Computed values

Zn15Ga (space group P-6m2)
functional: r²SCAN
σ_abs/V for a small spherical nanoparticle in water at λ = 400–700 nm: 4.5 μm²/μm³
σ_abs/V for a small spherical nanoparticle in water at λ = 700–1350 nm: 3.3 μm²/μm³